Simulation summary

According to r2SCANh, Ta7RhGd8O32 (space group C2) has an E_g (r2SCANh) of 1.58 eV.
At the HSE level, ReN2H (space group R3m) shows a calculated E_gap of 0.69 eV.
At the GGA-PBEsol level, the (0001) surface of Zr3Ge2C2 (space group R-3m) shows a surface energy σ of 1.03 J/m2.
At the r2SCAN+rVV10 level, PbSrSe2 (space group R-3m) shows a theoretical density of 6.29 g/cm^3, an energy relative to competing phases of 25 meV/atom and a cohesive energy E_c of 4.12 eV atom⁻¹.
At the r2SCAN+rVV10 level, the SF6 (11-20) surface (space group P-3m1) shows a surface energy σ of 0.10 J/m2.
According to r2SCAN+rVV10, InZn2AsTe2 (space group Imm2) has an average volume per atom of 28.1 A^3/atom.
According to r²SCAN, the (001) surface of La2ScGaO6 (space group P21/c) has a surface energy σ of 1.22 J/m2.
According to HSE, Sc7Bi7LaSbO24 (space group R3) has a calculated E_gap of 3.10 eV.